Q: What does LAK on r2SCAN geometries give for an O atom (bonded to 1 In and 2 Ga; 2.51 Å from the defect) at an O vacancy (charge +2; the missing O was bonded to 2 In and 2 Ga; nearest metals In at 2.3 Å, Ga at 2.5 Å, In at 2.6 Å, Ga at 3.0 Å and Ga at 3.3 Å) in low-density amorphous InGaZnO4 (5.53 g/cm³) (remark: such values missed their lab check; a learned potential made the glass)?
A: The C_Q(¹⁷O) is 4.66 MHz.